First-principles data

- SiO2 (P6222): HSE net magnetization 0.00 Bohr magnetons per atom
- 3R-cuprous aluminate: r2SCAN+U density 5.12 g/cc, energy relative to competing phases -43 meV atom⁻¹; vs experimental value: density = 5.104 g/cm³ (rhombohedral, X-ray)
- Al₈Mn₃Nb (Pmmm, no. 47), spin polarisation off: r²SCAN formation energy per atom -0.11 eV/atom
- CoPd5Ge3 (Pmm2): r²SCAN formation energy per atom -0.41 eV/atom
- NiSe₅Zr (P2₁/m, no. 11): HSE06+D3 theoretical electronic band gap 0.09 eV
- BBiNi (P1̄, no. 2): r2SCAN+rVV10 formation energy per atom -0.09 eV/atom
- CuGaO (C2/m, no. 12): r²SCAN atomic volume 11.8 Å3/atom
- P₂Se₆Sr (P2₁, no. 4): r²SCAN density 4.05 g/cc, energy relative to competing phases 71 meV atom⁻¹, cohesive energy of the solid 3.23 eV/atom
- HgMn₄Te₄ (I4/mmm, no. 139): HSE theoretical E_g^dir 2.18 eV, theoretical band gap with SOC 1.63 eV
- YInW2N6 (Pmmm): r²SCAN formation energy per atom -0.51 eV/atom
- O₆ScV₂ (Cm, no. 8), start: r²SCAN+U: spin-polarised G₀W₀@r2SCAN+U energy separation from the CBM up to the lowest empty d state in one-shot GW on r2SCAN+U 0.00 eV
- As₂Sb₄Te₃ (R3̄m, no. 166): r2SCAN+D4 formation energy per atom -0.04 eV/atom
- Pd9Pt6Cu17 (Fm-3m): r²SCAN formation energy per atom -0.14 eV/atom
- CrIrNi₂ (P4/mmm, no. 123): r²SCAN atomic volume 12.0 Å3/atom
- CoHf₂O₅ (P2₁/m, no. 11): r2SCAN+U theoretical E_g^dir 3.30 eV
- alpha-germanium: HSE theoretical E_g^dir 0.77 eV
- GaN₃Sc₂ (Imm2, no. 44): r²SCAN atomic volume 11.4 Å3/atom
- AuTaWTe5 (P2/c): r2SCAN+rVV10 atomic volume 26.7 Å3/atom
- NbO₅Ti₂ (C2, no. 5): r2SCAN+U formation energy per atom -3.05 eV/atom
- Fe₄P₂Ta (P4₂/mnm, no. 136): r²SCAN K_0 199 GPa
- Ag₂Cu₂O₃ (I4₁/amd, no. 141): r2SCAN+U G 18 GPa, Young's modulus E 53 GPa
- NbRuS4 (P-1): r2SCAN+rVV10 density 5.20 g/cc, energy relative to competing phases 71 meV atom⁻¹, cohesive energy of the solid 5.21 eV/atom, density of states at the Fermi energy 0.13 per eV per atom
- Cu₂V₃W₅ (P4/nmm, no. 129): r²SCAN density 13.98 g/cc, energy relative to competing phases 19 meV atom⁻¹
- O₄SeTe (Pmc2₁, no. 26): diffusion Monte Carlo on cohesion (with LDA's fixed nodes, against r2SCAN+rVV10) DMC correction to the cohesive energy -0.31 eV/atom